First-principles data

We ran DFT-r2SCAN on La4N3F (Cmmm) and found that its average net Bader charge per La atom is 1.62 e, its average net Bader charge per N atom is -1.86 e and its average net Bader charge per F atom is -0.89 e.